PBEsol gives monoclinic ordered RhAsSe0.5S0.5 (space group P2_1, No. 4) a static permittivity of 24.7.
r2SCAN+D3(BJ)-ATM predicts that rhombohedral In6O12W (space group R-3, No. 148) (under biaxial strain of +3% in the (0001) plane) has a static permittivity of 59.5.
r2SCAN+D3(BJ) predicts that tetragonal K2NaO4Sb (space group I-4, No. 82) has a static permittivity of 12.9.
r²SCAN gives rhombohedral Ga2Se6Zn3 (space group R3, No. 146) (+2% [0001] uniaxial strain) a static permittivity of 9.8.
r²SCAN gives monoclinic GaInSe3 (space group Cc, No. 9) a static permittivity of 11.0.
r2SCAN+D4 predicts that SrSiO3 (space group Pm-3m) (at 10 GPa) has a static permittivity of 15.5. As measured, SrSiO3 (C2/c) at ambient pressure has a static permittivity of 7 (approximate value).
PBEsol gives rhombohedral ordered In0.4Al0.6As0.6P0.4 (space group R3m, No. 160) (under biaxial strain of +0.5% in the (0001) plane) (remark: doubtful) a static permittivity of 12.7.
r²SCAN predicts that triclinic ordered InAl0.5Ga0.5BN3 (space group P1, No. 1) has a static permittivity of 11.3.
r²SCAN gives Li2ClBr (space group P-4m2) (at 2 GPa) a static permittivity of 4.2.
PBEsol gives cubic ordered RbMg0.5Cd0.5F3 (space group Fm-3m, No. 225) (under biaxial strain of +0.75% in the (001) plane) a static permittivity of 8.5.
r²SCAN predicts that cubic zinc dioxide (space group Pa-3, No. 205) (under biaxial strain of -1.5% in the (001) plane) has a static permittivity of 9.7.
PBEsol predicts that BeHgZn2S4 (space group I-42m) has a static permittivity of 10.9.